Simulation summary

## TiSi2TaC4 (P3m1)
PET-OMAD-S (machine-learned potential) results
lowest optical phonon at the zone centre (negative if imaginary): 75.95 cm⁻¹

## Sb2Te3 (R-3m)
PET-OMAD-S+D3(BJ) (machine-learned potential) results
bulk modulus: 48 GPa
experimental value: bulk modulus = 44.8 GPa (single crystal)

## Pb4Sb2S5Te2 (R-3m), -2.4% uniaxial strain along [1-100]
r2SCAN+rVV10 results
remark: doubtful
mean electron effective mass: 0.13 electron masses

## Fe6Co5Ni (Cmmm), +1% biaxial strain in the (100) plane
DFT (PBE) results
density of states within about 0.4 eV of the Fermi level: 0.857 states/eV per atom
spin polarisation near the Fermi level: -64.95 %
largest spin moment on one atom: 2.785 μB
energy relative to the unstrained cell: 1.397 meV/atom
mean in-plane stress, positive in tension: 2.000 GPa